DFT results

According to LAK on r2SCAN geometries, an O atom (bonded to 1 In and 2 Zn; to 2 In and 2 Zn without the defect; 2.67 Å from the defect) at an O vacancy holding one H (charge +1; as H on metal; the missing O was bonded to 3 In and 1 Zn; nearest metals Zn at 1.7 Å, In at 2.2 Å, In at 2.5 Å, In at 2.6 Å and In at 3.4 Å) in amorphous indium gallium zinc oxide with an atomic ratio of In:Ga:Zn = 3:1:2 (remark: such values missed their lab check; a learned potential made the glass; includes a lasting rearrangement of the glass; the sign means little, as η is near 1) has a ¹⁷O quadrupole coupling C_Q (eQV_zz/h) of -4.12 MHz.
According to HSE06 hybrid DFT, wurtzite-structure AlN containing 12.5 at.% magnesium and 4.17 at.% molybdenum relative to total cations (0 GPa, Al40Mg6Mo2N48 quasirandom supercell, single configuration) (remark: not checked against measurements) has a unit-cell parameter a of 3.157 Å and a unit-cell dimension along the c axis of 4.991 Å.
At the CCSD(T)//ωB97X-D3(BJ) level, the gas-phase dissociative electron attachment e⁻ + PH2(SMe) → PH(SMe) + H⁻ (remark: not checked against measurements) shows a 0 K thermochemical threshold energy of 2.41 eV.
According to r2SCAN-D4//ωB97X-D3(BJ), the gas-phase electron-impact dissociative ionization e + TaHF4 → TaHF3⁺ + F + 2e (remark: not checked against measurements) has a 0 K thermochemical threshold energy of 13.77 eV.
According to ωB97M-V//PBE0-D3(BJ), gaseous ReCp(CO)2(NCMe) (NCMe: acetonitrile) has a spin multiplicity 2S+1 of the electronic ground state of 1.
At the transition-state theory on r2SCAN+rVV10 level, bis(ethylcyclopentadienyl)ruthenium adsorbed on non-crystalline Si3N4 with 4.3 surface NH2 and 4.3 surface NH per square nanometer (1.16 nm² periodic slab model) (remark: not checked against measurements; crowded by its periodic images; one patch of a glass that a learned potential made; the slab has a lower form) shows an Arrhenius activation energy for molecular desorption (250 °C) of 0.81 eV, a log10 of the pre-exponential for desorption of the adsorbed molecule without reaction, in s⁻¹, at 250 °C of 17.6, a log10 of the molecular desorption rate constant in s⁻¹ at 150 °C of 8.0, a log10 of the molecular desorption rate constant in s⁻¹ at 250 °C of 9.8, a log10 of the molecular desorption rate constant in s⁻¹ at 350 °C of 11.0 and a log10 of the molecular desorption rate constant in s⁻¹ at 450 °C of 11.9.
According to r2SCAN on HSE06 geometries, a boron vacancy in h-BN (P63/mmc) (at the measured lattice, charge -1, spin 1, about D3h symmetry, nucleus: B with 3 N at 1.40 to 1.47 Å, 1.4 Å from the atom with the most spin, mean of 6 alike) (remark: in a test radical the isotropic part was over 25% off the all-electron value) has an isotropic ¹¹B hyperfine coupling constant of -2.33 MHz and a b(¹¹B) (A∥ = a + 2b) of 2.78 MHz.
According to r2SCAN+rVV10, the reaction Al* + 3 F* + Hacac(g) → Al vacancy + AlF2(acac)(g) + HF(g) at a top Al atom (originally bonded to 3 F and 3 O) on α-Al2O3(0001) slab with a fluorinated surface holding 10.2 F per nm² (restructured surface, 1.37 nm² supercell) (remark: this method missed its lab check on which materials etch; the starting site has a lower form; the surface has many rebuilt forms, and lower ones may exist) has an energy of the overall reaction per atom removed of 3.53 eV.
At the r2SCAN with semicore states level, a Ga atom (bonded to 4 O at 1.76 to 1.88 Å) in amorphous In-Ga-Zn oxide (In:Ga:Zn = 2:1:1) (defect-free, quenched sample 7) (remark: such values missed their lab check; a learned potential made the glass) shows a C_Q(⁷¹Ga) of -24.6 MHz.
At the r2SCAN + a wind-force scattering model level, the hop of a single Ge impurity into an adjacent Ru vacancy in hexagonal Ru (P63/mmc) (jump distance 2.64 Å, fractional displacement (0.33, 0.67, 0.5)) (remark: this method missed its lab check; its sign is often wrong in transition metals) shows an electromigration wind-force coefficient K, Z*_wind × ρ, with j parallel to the jump vector (negative = force in the direction of electron flow) of 86 uOhm cm, a wind effective valence multiplied by resistivity, K, for current flow parallel to c (negative sign for a wind force along the electron flow) of 103 uOhm cm and an electron-wind parameter K, effective wind charge number multiplied by resistivity, current in the basal plane perpendicular to c (negative sign: push along the electron flow) of 53 uOhm cm.
At the scalar-relativistic CCSD(T) level, a pair of neutral Tc and W atoms in vacuum (classical trajectories on the repulsive branch of the lowest potential curve found, at the stated c.m. energy) (remark: not checked against measurements; less sure, as one determinant describes the pair poorly) shows a momentum-transfer cross section at 100 eV of 4.62 Å².
At the r2SCAN on r2SCAN+rVV10 geometries level, a free-standing (010) film of 6 cation layers cut from polar orthorhombic (Pca21) Hf0.5Zr0.5O2 (polar axis c, Hf and Zr in alternate planes, with 2 HF taken up on each face per 27 Å² cell) (remark: not checked against measurements) shows a surface energy σ (mean of both faces, relative to the crystal and free HF at 0 K) of -0.95 J m⁻², an E − E_ref (ref.: bulk monoclinic P21/c with isolated HF at 0 K) of -208.1 meV per cation, an energy of the parent bulk crystal relative to the bulk monoclinic (P21/c) phase of 54.6 meV per cation and a [E(slab + n HF) − E(bare slab) − n E(HF)]/n of -2.414 eV.